| compound | system | method | remark | apparent activation energy relative to the gas-phase reactant [eV] |
|---|---|---|---|---|
| the reaction Mo((CH3)3CN)2Cl2* → Mo((CH3)3CN)Cl2* + (CH3)3CN* on Mo(110) precovered with 11.4 Si per nm² | 1.75 nm² cell | r2SCAN+rVV10//rev-vdW-DF2 | the same calculation in rev-vdW-DF2 missed its lab check on clean surfaces' barriers; the barrier may be too high, as the path starts above the reactants' lowest state; the surface itself rearranges | -2.12 |
| the reaction H2O* → OH* + H* on Ru(10-15) precovered with 2.4 Me-amd per nm² | 1.69 nm² cell, Me-amd: N,N'-dimethylacetamidinate | RPBE//rev-vdW-DF2 | any barrier to entering the layer is left out | 0.62 |
| reaction Ir(EtCp)(cod)* → Ir(cyclo[CCH2CH2CHCHCH2CH2CH])(EtCp)* + H* on Ir(111) precovered with 3.7 CO per nm² | 1.61 nm² cell, cod: 1,5-cyclooctadiene | optB88-vdW//rev-vdW-DF2 | the same calculation in rev-vdW-DF2 missed its lab check on clean surfaces' barriers; any barrier to entering the layer is left out | -1.03 |
| reaction chd* → cyclo[CH₂CHCHCHCHCH]* + H* on Rh(111) precovered with 7.9 CO per nm² | 1.01 nm² cell, chd: 1,3-cyclohexadiene | r2SCAN+rVV10//rev-vdW-DF2 | the same calculation in rev-vdW-DF2 missed its lab check on clean surfaces' barriers; any barrier to entering the layer is left out; the slab's lower magnetic state isn't used | -2.09 |